First-principles data

| crystal | symmetry | case | theory | remark | result |
|---|---|---|---|---|---|
| Rh2Si | Pnma, no. 62 | random vacancies on the Si sublattice, 19% of Si sites, equivalent to 6.2 per 100 total lattice sites | DFT-PBEsol | the perfect host distorts too | typical Si–Si NN distance 3.31 angstrom; typical distance d(Si–Rh) to the closest Rh atom 2.39 angstrom; typical Rh–Rh NN distance 2.69 angstrom |
| tantalum metal (Ta) | Im-3m, no. 229 | randomly distributed substitutional Si on Ta sites, defect-to-lattice-site ratio 3.0:100 | DFT-PBEsol | - | typical Si–Si NN distance 4.75 angstrom; typical distance d(Si–Ta) to the closest Ta atom 2.77 angstrom; typical Ta–Ta NN distance 2.81 angstrom |
| palladium silicide (Pd2Si) | P-62m, no. 189 | randomly distributed substitutional Pd on Si sites, 37% of Si sites, equivalent to 12.2 per 100 total lattice sites | DFT-PBEsol | the lattice partly rebuilt itself on relaxing; a cell changed shape, which a film might not allow | typical Si–Si NN distance 3.36 angstrom; typical distance d(Si–Pd) to the closest Pd atom 2.36 angstrom; typical Pd–Pd NN distance 2.67 angstrom |
| Hf2Si | I4/mcm | randomly placed Hf atoms on Si sites, 6.2 per 100 lattice sites, or 19% of the Si sites | DFT-PBEsol | - | typical Si–Si NN distance 2.61 angstrom; typical distance d(Si–Hf) to the closest Hf atom 2.72 angstrom; typical Hf–Hf NN distance 2.89 angstrom |
| Ta60Si15N25 in amorphous form | - | generated by melt quenching | DFT-PBEsol | a learned potential made the glass | typical spacing between each silicon atom and the closest other silicon atom 2.89 angstrom; characteristic distance from Si to its nearest N neighbour 3.14 angstrom; characteristic distance from Si to its nearest Ta neighbour 2.56 angstrom; typical spacing between each nitrogen atom and the closest other nitrogen atom 2.79 angstrom; characteristic distance from N to its nearest Ta neighbour 2.06 angstrom; typical spacing between each tantalum atom and the closest other tantalum atom 2.81 angstrom |
| Co | P63/mmc | randomly placed Si atoms on Co sites, 6.2 per 100 lattice sites, begun with parallel moments | DFT-PBEsol | - | typical Si–Si NN distance 3.18 angstrom; typical distance d(Si–Co) to the closest Co atom 2.40 angstrom; typical Co–Co NN distance 2.42 angstrom |
| trimolybdenum silicide (Mo3Si) | Pm-3n, no. 223 | anti-site disordering, S_LRO = 0.75, versus 1 for the ordered crystal and 0 for random site occupancy | DFT-PBEsol | - | typical Si–Si NN distance 2.79 angstrom; typical distance d(Si–Mo) to the closest Mo atom 2.67 angstrom; typical Mo–Mo NN distance 2.43 angstrom |
| Ni2Si | Pnma | randomly placed Si vacancies, 12.0 per 100 lattice sites, or 36% of the Si sites | DFT-PBEsol | the lattice partly rebuilt itself on relaxing; not fully relaxed | typical Si–Si NN distance 3.01 angstrom; typical distance d(Si–Ni) to the closest Ni atom 2.23 angstrom; typical Ni–Ni NN distance 2.39 angstrom |